With PET-MAD-S 1.6 (machine-learned potential), we obtain for LaScAgGa (F-43m) a lowest q = 0 optical phonon frequency ν_opt (minus sign if imaginary) of 49.91 1/cm.
With GGA-PBEsol, we obtain for Ca₂Pd₄InSn (P-3m1) a lowest q = 0 optical phonon frequency ν_opt (minus sign if imaginary) of 56.43 1/cm.
Calculations on RaMnSbF (P4/nmm) with GGA-PBEsol (remark: not the ground state) yield a lowest q = 0 optical phonon frequency ν_opt (minus sign if imaginary) of 40.54 1/cm.
Calculations on Ru₂AuAl₃ (P4/mmm) with SevenNet-0 (machine-learned potential) yield a lowest q = 0 optical phonon frequency ν_opt (minus sign if imaginary) of 42.65 1/cm.
With GGA-PBEsol, we obtain for VW₂Cr₃ (P4/mmm) a lowest q = 0 optical phonon frequency ν_opt (minus sign if imaginary) of 94.23 1/cm.
Calculations on Ti₆C₅ (C2/m) with GGA-PBEsol yield a lowest q = 0 optical phonon frequency ν_opt (minus sign if imaginary) of 267.4 1/cm.
With SevenNet-l3i5 (machine-learned potential), we obtain for KRuO3 (R-3m) a lowest q = 0 optical phonon frequency ν_opt (minus sign if imaginary) of -169.6 1/cm.
Calculations on W4Mo3 (R3m) with GGA-PBEsol yield a lowest q = 0 optical phonon frequency ν_opt (minus sign if imaginary) of 140.3 1/cm.
Calculations on RhCo₂ (P4/nmm) with SevenNet-l3i5 (machine-learned potential) yield a lowest q = 0 optical phonon frequency ν_opt (minus sign if imaginary) of 109.5 1/cm.
With MEAM (force field), we obtain for Pt3Cu2 (P-3m1) a lowest q = 0 optical phonon frequency ν_opt (minus sign if imaginary) of 40.79 1/cm.
Calculations on RhNi4 (I4/m) with PET-OMat-S (machine-learned potential) yield a lowest q = 0 optical phonon frequency ν_opt (minus sign if imaginary) of 176.9 1/cm.
Calculations on Pb5S3Se2 (I4/mmm) with GGA-PBEsol yield a lowest q = 0 optical phonon frequency ν_opt (minus sign if imaginary) of 22.57 1/cm.
Calculations on CoPtNi₂ (I4/mmm) with EAM (force field) yield a lowest q = 0 optical phonon frequency ν_opt (minus sign if imaginary) of 139.8 1/cm.
Calculations on Ti₅Ir₆Zn (Immm) with GGA-PBEsol yield a lowest q = 0 optical phonon frequency ν_opt (minus sign if imaginary) of 35.36 1/cm.
Calculations on BaCa₃Pd (I4mm) with PET-OMat-S (machine-learned potential) yield a lowest q = 0 optical phonon frequency ν_opt (minus sign if imaginary) of 55.38 1/cm.
Calculations on scandium(III) selenide (Sc₂Se₃) (P2₁/m) with GGA-PBEsol yield a lowest q = 0 optical phonon frequency ν_opt (minus sign if imaginary) of 63.99 1/cm.
Calculations on SrLaSi₃ (Cmcm) with PET-MAD-S 1.6 (machine-learned potential) yield a lowest q = 0 optical phonon frequency ν_opt (minus sign if imaginary) of 55.27 1/cm.
With SevenNet-l3i5 (machine-learned potential), we obtain for BaAgF₅ (P-1) a lowest q = 0 optical phonon frequency ν_opt (minus sign if imaginary) of 43.82 1/cm.
With GGA-PBEsol, we obtain for CaIrNiP₂ (I-4m2) a lowest q = 0 optical phonon frequency ν_opt (minus sign if imaginary) of 95.81 1/cm.
Calculations on In2Ga2S3Se (Cm) with PET-MAD-S 1.6+D3(BJ) (machine-learned potential) yield a lowest q = 0 optical phonon frequency ν_opt (minus sign if imaginary) of 50.30 1/cm.
Calculations on CsRbAuCl (R3m) with GGA-PBEsol yield a lowest q = 0 optical phonon frequency ν_opt (minus sign if imaginary) of 46.93 1/cm.
Calculations on Cu2TiTe3 (P21/m) with rVV10 yield a lowest q = 0 optical phonon frequency ν_opt (minus sign if imaginary) of 44.03 1/cm.
With GGA-PBEsol, we obtain for GaAlPSb (Cm) a lowest q = 0 optical phonon frequency ν_opt (minus sign if imaginary) of 41.17 1/cm.
Calculations on La₅Au (P4/mmm) with GGA-PBEsol yield a lowest q = 0 optical phonon frequency ν_opt (minus sign if imaginary) of 38.98 1/cm.
With GGA-PBEsol, we obtain for Ba₃Pt₇Ga₂ (C2/m) (remark: doubtful: it relaxed to a cell whose proportions differ from the given one's by over 8%) a lowest q = 0 optical phonon frequency ν_opt (minus sign if imaginary) of 58.85 1/cm.
With PET-OMAD-S (machine-learned potential), we obtain for TiTaNb (I4mm) a lowest q = 0 optical phonon frequency ν_opt (minus sign if imaginary) of 148.1 1/cm.
With GGA-PBEsol, we obtain for TaV₂Co₅ (I4/mmm) a lowest q = 0 optical phonon frequency ν_opt (minus sign if imaginary) of 143.5 1/cm.
Calculations on Hf₂Co₂Zn (Immm) with GGA-PBEsol yield a lowest q = 0 optical phonon frequency ν_opt (minus sign if imaginary) of 127.6 1/cm.
Calculations on LiAuH2 (R-3m) with PET-OMAD-S (machine-learned potential) yield a lowest q = 0 optical phonon frequency ν_opt (minus sign if imaginary) of 230.0 1/cm.
Calculations on CaNiSiGe₂ (I4mm) with MACE-MPA-0 (machine-learned potential) yield a lowest q = 0 optical phonon frequency ν_opt (minus sign if imaginary) of 111.9 1/cm.
Calculations on La₃CoAl₃Sn₂ (P-62m) with MACE-MPA-0 (machine-learned potential) yield a lowest q = 0 optical phonon frequency ν_opt (minus sign if imaginary) of 68.62 1/cm.
Calculations on InGa₃N₃As (Cm) with GGA-PBEsol yield a lowest q = 0 optical phonon frequency ν_opt (minus sign if imaginary) of 70.05 1/cm.